Task: estimate the r2SCAN result for tetragonal ZnCoRhTa [I-4m2] (pressure: 20 GPa).
Answer: lattice parameter a 3.909 Å, c 6.605 Å, mass per unit volume 13.43 g/cm³ and average nearest-neighbour interatomic distance 2.559 Å

Q: What does PET-OMAD-S (machine-learned potential) give for hexagonal AgMgBa [P-6m2]?
A: The C44 is 11.70 GPa, the Poisson's ratio (Voigt–Reuss–Hill average) is 0.335, the polycrystalline P-wave velocity is 2.864 km s⁻¹, the transverse elastic wave velocity in the polycrystal is 1.427 km s⁻¹ and the Debye temperature derived from elastic moduli is 150.8 K.

Q: What does PBEsol give for tetragonal SnCuPdAg [I-4m2]?
A: The ΔE_f is -0.18 eV per atom.

Task: estimate the r2SCAN result for hexagonal Sc3LuB8 [P6/mmm] (remark: doubtful).
Answer: highest Γ-point phonon frequency of the simulation cell 779.3 1/cm

Q: What does MACE-MPA-0 (machine-learned potential) give for TiHfCr4 [F-43m]?
A: The ΔE_f is -0.10 eV per atom.

Task: estimate the MACE-MPA-0 (machine-learned potential) result for tetragonal PbMg2SiP4 [I-4].
Answer: wavenumber of the lowest-lying optical phonon at the Brillouin zone centre (negative if imaginary) 83.18 1/cm

Q: What does PET-OMat-S (machine-learned potential) give for tetragonal Al3As2Sb [I-4m2]?
A: The ΔE_f is -0.34 eV per atom.

Task: estimate the GLLB-SC result for orthorhombic Hg2Be2STe3 [Pmm2].
Answer: average electron effective mass 0.09 m_0

Q: What does HISS give for trigonal MnCd2I6 [P-31m] (same cell size and shape as Ca2MnI6)?
A: The largest local magnetic moment (spin contribution) is 4.769 μB.

Task: estimate the r2SCAN result for tetragonal Zn2Co3Hf [P4/mmm].
Answer: D(E) averaged from about 0.2 eV below to about 0.2 eV above E_F 0.785 states/eV per atom, spin polarisation in the vicinity of the Fermi level -49.39 % and largest local magnetic moment (spin contribution) 1.711 μB

Q: What does PET-MAD-S 1.6+D3(BJ) (machine-learned potential) give for Bi2STeCl2 [P3m1] (+1% uniaxial strain along [0001]) (remark: without LO-TO splitting)?
A: The top zone-centre optical mode is 254 1/cm.

Q: What does vdW-DF-cx give for cubic WNb3O8 [Pm-3m] (+1.6% [111] uniaxial strain)?
A: The D(E) averaged from about 0.4 eV below to about 0.4 eV above E_F is 1.067 states/eV per atom, the strain energy E_s is 0.960 meV atom⁻¹ and the uniaxial stress (tension positive) is 2.382 GPa.